Calculated properties

DFT-PBEsol gives AgCu5 (P4/mmm, No. 123) an electronic density of states near the Fermi level (within about 0.2 eV) of 0.297 states/eV per atom, a VRH shear modulus G of 49.54 GPa, a Young's modulus (Voigt–Reuss–Hill average) of 134.4 GPa, an elastic stiffness coefficient c11 of 233.5 GPa, an elastic stiffness coefficient c12 of 95.83 GPa and an elastic stiffness coefficient c13 of 144.2 GPa. DFT (LDA) gives Ni3Sn4 (C2/m) an electronic density of states near the Fermi level (within about 0.2 eV) of 0.404 states/eV per atom. HSE06+D3(BJ) gives TaSnSSe3 (P3m1, No. 156) an electronic density of states near the Fermi level (within about 0.2 eV) of 0.285 states/eV per atom, a VRH shear modulus G of 30.73 GPa, a Young's modulus (Voigt–Reuss–Hill average) of 76.16 GPa, an elastic stiffness coefficient c11 of 143.6 GPa, an elastic stiffness coefficient c12 of 38.83 GPa and an elastic stiffness coefficient c13 of 16.24 GPa. hybrid DFT (HSE06) gives Pt8Ga (I4/mmm, No. 139) an electronic density of states near the Fermi level (within about 0.2 eV) of 0.735 states/eV per atom. HISS predicts that HfAlC2 (P4/mmm) (-2.4% uniaxial strain along [001]) has an electronic density of states near the Fermi level (within about 0.2 eV) of 0.482 states/eV per atom, an average vF of 5.189 10⁵ m/s, a strain energy of 8.563 meV atom⁻¹ and a uniaxial stress σ (positive in tension) of -9.903 GPa. OFR2 gives Co2C (Pnnm) (-2.4% uniaxial strain along [100]) an electronic density of states near the Fermi level (within about 0.2 eV) of 0.883 states/eV per atom, a strain energy of 3.501 meV atom⁻¹ and a uniaxial stress σ (positive in tension) of -4.989 GPa. DFT-PBEsol predicts that HfSi2 (P6222) has an electronic density of states near the Fermi level (within about 0.2 eV) of 0.339 states/eV per atom. optB88-vdW predicts that Ta2NbWC3 (R3m, No. 160) has an electronic density of states near the Fermi level (within about 0.2 eV) of 0.359 states/eV per atom. r2SCAN-L predicts that AlBNP (Pmm2, No. 25) (under biaxial strain of -2% in the (010) plane) has an electronic density of states near the Fermi level (within about 0.2 eV) of 0.152 states/eV per atom, an average vF of 8.792 10⁵ m/s and an average in-plane normal stress (+ tensile, − compressive) of -4.887 GPa. LAK predicts that Mn2SiMoC4 (P3m1) has an electronic density of states near the Fermi level (within about 0.2 eV) of 0.237 states/eV per atom, a spin polarisation near the Fermi level of 67.96 % and a largest on-site spin moment of 3.107 μB. DFT (LDA) gives MoAlGe (P3_212, No. 153) (constrained to the MoSiGe lattice) an electronic density of states near the Fermi level (within about 0.2 eV) of 0.584 states/eV per atom. revTPSS gives Ti2ZrC (C2/m, No. 12) an electronic density of states near the Fermi level (within about 0.2 eV) of 0.905 states/eV per atom. SCAN predicts that MoRh (P4/mmm) has an electronic density of states near the Fermi level (within about 0.2 eV) of 0.468 states/eV per atom and an average vF of 7.728 10⁵ m/s. hybrid DFT (HSE06) gives YTiAl (P4/nmm) an electronic density of states near the Fermi level (within about 0.2 eV) of 0.703 states/eV per atom. mBEEF gives V2MoFe (F-43m) (remark: doubtful) an electronic density of states near the Fermi level (within about 0.2 eV) of 0.758 states/eV per atom, an average vF of 3.731 10⁵ m/s, a spin polarisation near the Fermi level of 15.29 % and a largest on-site spin moment of 2.386 μB. LDA+SOC gives zinc nitride (P-3m1, No. 164) an electronic density of states near the Fermi level (within about 0.2 eV) of 0.035 states/eV per atom.